When Pb<sub>3</sub>GeTe<sub>8</sub> [#89] is calculated with PET-MAD-S 1.6 (machine-learned potential), the highest Γ-point phonon frequency of the simulation cell is 168.5 cm⁻¹.

We ran HSE on BaGaAlSe<sub>4</sub> [#125] and found that its highest Γ-point phonon frequency of the simulation cell is 401.9 cm⁻¹.

We ran EAM (force field) on Ni<sub>3</sub>PtAl<sub>8</sub> [#221] and found that its highest Γ-point phonon frequency of the simulation cell is 302.6 cm⁻¹ and its PtAl<sub>2</sub>–NiAl<sub>2</sub> mixing energy (Fm-3m endmembers as reference) is 9.394 meV per atom.

When Ba2Cu3AgO4 [C2/m] is calculated with HSE, the highest Γ-point phonon frequency of the simulation cell is 612.2 cm⁻¹ and the BaCu<sub>2</sub>O<sub>2</sub>–BaAg<sub>2</sub>O<sub>2</sub> mixing energy (I41/amd endmembers as reference) is -3.189 meV per atom.

We ran GGA-PBEsol on NaAg2AuS2 [C2/m] (remark: doubtful: it relaxed to a cell whose proportions differ from the given one's by over 8%) and found that its highest Γ-point phonon frequency of the simulation cell is 356.4 cm⁻¹.

When In<sub>2</sub>GaPSb<sub>2</sub> [#8] is calculated with PET-OMat-S (machine-learned potential), the highest Γ-point phonon frequency of the simulation cell is 314.8 cm⁻¹.

When In<sub>2</sub>Ga<sub>2</sub>Al<sub>2</sub>SbAs<sub>5</sub> [#1] is calculated with GGA-PBEsol, the highest Γ-point phonon frequency of the simulation cell is 351.6 cm⁻¹, the InGaAlAs<sub>3</sub>–InGaAlSb<sub>3</sub> mixing energy (Cc endmembers as reference) is 6.204 meV per atom and the hole eff. mass (directional harmonic avg.) is 0.082 m0.

We ran GGA-PBEsol on RbKPo [#119] and found that its highest Γ-point phonon frequency of the simulation cell is 109.0 cm⁻¹ and its K<sub>2</sub>Po–Rb<sub>2</sub>Po mixing energy (Fm-3m endmembers as reference) is 5.789 meV per atom.

When CuAlCl<sub>4</sub> [#82] is calculated with PET-OMat-S (machine-learned potential), the highest Γ-point phonon frequency of the simulation cell is 485.9 cm⁻¹.

Experiment gives unstrained MnTe (NiAs type, P63/mmc) an ordered moment of 5 μB (for Mn). We ran HSE on MnTe [Cmc21] (-1.2% biaxial strain in the (100) plane) and found that its highest Γ-point phonon frequency of the simulation cell is 191.8 cm⁻¹, its maximum local spin moment is 4.607 Bohr magnetons, its strain energy E<sub>s</sub> is 1.531 meV per atom and its mean biaxial stress (tension positive) is -0.629 GPa.

When CaNbNO<sub>2</sub> [#108] is calculated with HISS, the highest Γ-point phonon frequency of the simulation cell is 1003 cm⁻¹.

We ran GGA-PBEsol on Li2CdSnSe4 [I-42m] and found that its highest Γ-point phonon frequency of the simulation cell is 358.3 cm⁻¹.

When Li2MgZnAs2 [P-4m2] is calculated with GGA-PBEsol, the highest Γ-point phonon frequency of the simulation cell is 407.0 cm⁻¹ and the LiMgAs–LiZnAs mixing energy (F-43m endmembers as reference) is 16.73 meV per atom.

We ran vdW-DF3-opt1 on AgF<sub>3</sub> [#167] (remark: doubtful: it relaxed to a cell whose proportions differ from the given one's by over 8%) and found that its highest Γ-point phonon frequency of the simulation cell is 522.1 cm⁻¹.

We ran PET-OMAD-S (machine-learned potential) on Cs<sub>2</sub>KInCl<sub>6</sub> [#148] and found that its highest Γ-point phonon frequency of the simulation cell is 275.4 cm⁻¹.

We ran r²SCAN on BaTe3 [P-421m] and found that its highest Γ-point phonon frequency of the simulation cell is 167.8 cm⁻¹.